DFT results

With HSE06 hybrid DFT, we obtain for tetragonal ordered Sr0.5Ca0.5O2H2 (I4_1/a) a calculated lowest direct bandgap of 6.18 eV.